Calculated properties

In<sub>2</sub>PAs (No. 115), +1.6% biaxial strain in the (110) plane by PET-MAD-S 1.6+D3(BJ) (machine-learned potential) => wavenumber of the lowest-lying optical phonon at the Brillouin zone centre (negative if imaginary) 61.13 cm^-1
PbZn<sub>2</sub>N<sub>2</sub> (No. 164) by PBEsol => wavenumber of the lowest-lying optical phonon at the Brillouin zone centre (negative if imaginary) -42.36 cm^-1
cubic BaF<sub>2</sub> (No. 225) by r2SCAN => wavenumber of the lowest-lying optical phonon at the Brillouin zone centre (negative if imaginary) 184.6 cm^-1, mean high-frequency relative permittivity 2.270, mean long-wavelength refractive index 1.506, linear birefringence (e-ray index minus o-ray index) 0.000 [observed: electronic permittivity = 2.09, refractive index = 1.474 (CaF2 structure, at 589 nm)]
hexagonal La<sub>2</sub>O<sub>3</sub>, +2% uniaxial strain along [0001], other dimensions held by PBE => wavenumber of the lowest-lying optical phonon at the Brillouin zone centre (negative if imaginary) 93.63 cm^-1, mean high-frequency relative permittivity 4.722, mean long-wavelength refractive index 2.173, linear birefringence (e-ray index minus o-ray index) -0.039 [observed: unstrained La2O3 (P-3m1): electronic permittivity = 4 (refractive index squared), refractive index = 2.03 (at 589 nm)]
B<sub>3</sub>PAsSb (No. 156) by PBEsol => wavenumber of the lowest-lying optical phonon at the Brillouin zone centre (negative if imaginary) 101.5 cm^-1
fluorite-type BaCl<sub>2</sub> by PBE => wavenumber of the lowest-lying optical phonon at the Brillouin zone centre (negative if imaginary) 116.1 cm^-1, mean high-frequency relative permittivity 2.880, mean long-wavelength refractive index 1.697, linear birefringence (e-ray index minus o-ray index) 0.000 [observed: BaCl2 (monoclinic): refractive index = 1.7361 (single value)]
Sc<sub>2</sub>PtPd (No. 225) by PBE => wavenumber of the lowest-lying optical phonon at the Brillouin zone centre (negative if imaginary) 65.83 cm^-1
TaCo<sub>6</sub>Ge<sub>6</sub> (No. 191) by MACE-MPA-0 (machine-learned potential) => wavenumber of the lowest-lying optical phonon at the Brillouin zone centre (negative if imaginary) -64.89 cm^-1
Ga3Al3As5Sb (P3m1), +1% biaxial strain in the (0001) plane by GFN1-xTB (tight binding) => wavenumber of the lowest-lying optical phonon at the Brillouin zone centre (negative if imaginary) 25.42 cm^-1
Fe<sub>6</sub>AuSn<sub>4</sub> (No. 166) by PET-OMat-S (machine-learned potential) => wavenumber of the lowest-lying optical phonon at the Brillouin zone centre (negative if imaginary) -47.98 cm^-1
ScSbO<sub>4</sub> (No. 82) by revPBE+D3(BJ)-ATM => wavenumber of the lowest-lying optical phonon at the Brillouin zone centre (negative if imaginary) 85.91 cm^-1
HfTeF<sub>2</sub> (No. 123), +2% biaxial strain in the (001) plane by PET-MAD-S 1.6 (machine-learned potential) => wavenumber of the lowest-lying optical phonon at the Brillouin zone centre (negative if imaginary) 39.17 cm^-1
AlCu (No. 187), +1.6% biaxial strain in the (0001) plane by SevenNet-l3i5 (machine-learned potential) => wavenumber of the lowest-lying optical phonon at the Brillouin zone centre (negative if imaginary) 172.8 cm^-1
BaPbNb<sub>2</sub>O<sub>6</sub> (No. 225) by PBEsol => wavenumber of the lowest-lying optical phonon at the Brillouin zone centre (negative if imaginary) 27.54 cm^-1
Li<sub>18</sub>Ga<sub>5</sub>Si<sub>3</sub> (No. 156) by PET-OMat-S (machine-learned potential) => wavenumber of the lowest-lying optical phonon at the Brillouin zone centre (negative if imaginary) 34.09 cm^-1
AgBiPI (No. 160) by LDA => wavenumber of the lowest-lying optical phonon at the Brillouin zone centre (negative if imaginary) 64.56 cm^-1
chalcopyrite AgAlTe<sub>2</sub>, +2.25% biaxial strain in the (001) plane by PBE => wavenumber of the lowest-lying optical phonon at the Brillouin zone centre (negative if imaginary) 31.26 cm^-1
Ru<sub>2</sub>PtNiSi<sub>4</sub> (No. 6) by SevenNet-0 (machine-learned potential) => wavenumber of the lowest-lying optical phonon at the Brillouin zone centre (negative if imaginary) 80.13 cm^-1
In<sub>2</sub>PSb (No. 160) by PBE => wavenumber of the lowest-lying optical phonon at the Brillouin zone centre (negative if imaginary) 40.60 cm^-1
BiSbSe3, sheet by PET-OMat-S (machine-learned potential) => wavenumber of the lowest-lying optical phonon at the Brillouin zone centre (negative if imaginary) 42.48 cm^-1
rock-salt HfC (Fm-3m), -2% uniaxial strain along [001] by PBEsol => wavenumber of the lowest-lying optical phonon at the Brillouin zone centre (negative if imaginary) 440.2 cm^-1
CdCl2 (R-3m) by MACE-MPA-0+D3(BJ) (machine-learned potential) => wavenumber of the lowest-lying optical phonon at the Brillouin zone centre (negative if imaginary) 120.3 cm^-1
hcp Pd (No. 194), +2.25% shear strain between [1-100] and [0001] by GFN1-xTB (tight binding) => wavenumber of the lowest-lying optical phonon at the Brillouin zone centre (negative if imaginary) 59.28 cm^-1
Cs<sub>2</sub>PbSnI<sub>6</sub> (No. 123) by PBE => wavenumber of the lowest-lying optical phonon at the Brillouin zone centre (negative if imaginary) -36.63 cm^-1
SnGe<sub>7</sub>Pb<sub>4</sub> (No. 8) by PET-MAD-S 1.6 (machine-learned potential) => wavenumber of the lowest-lying optical phonon at the Brillouin zone centre (negative if imaginary) 23.38 cm^-1
TaRu2Al (P4/mmm), +3.6% shear strain between [100] and [001] by PBE => wavenumber of the lowest-lying optical phonon at the Brillouin zone centre (negative if imaginary) 133.1 cm^-1
anti-K2NiF4-type Ca<sub>4</sub>Sb<sub>2</sub>O, on the lattice of Ca4Bi2O by PET-OMAD-S (machine-learned potential) => wavenumber of the lowest-lying optical phonon at the Brillouin zone centre (negative if imaginary) 25.09 cm^-1
high quartz (SiO<sub>2</sub>), -1.6% biaxial strain in the (0001) plane by Vashishta (force field) => wavenumber of the lowest-lying optical phonon at the Brillouin zone centre (negative if imaginary) -108.3 cm^-1
BiTeCl (No. 186), +2% biaxial strain in the (0001) plane, other dimensions held by revPBE+D3(BJ) => wavenumber of the lowest-lying optical phonon at the Brillouin zone centre (negative if imaginary) 22.79 cm^-1
GeSiC<sub>2</sub> (No. 156), +2% biaxial strain in the (0001) plane, other dimensions held by PBEsol => wavenumber of the lowest-lying optical phonon at the Brillouin zone centre (negative if imaginary) 132.5 cm^-1, mean high-frequency relative permittivity 7.745
KAuSeO<sub>6</sub> (No. 149) by PBE => wavenumber of the lowest-lying optical phonon at the Brillouin zone centre (negative if imaginary) 96.39 cm^-1, mean high-frequency relative permittivity 5.106, mean long-wavelength refractive index 2.260
SnGeSi6 (R3m), at 1 GPa by PET-MAD-S 1.6 (machine-learned potential) => wavenumber of the lowest-lying optical phonon at the Brillouin zone centre (negative if imaginary) 98.49 cm^-1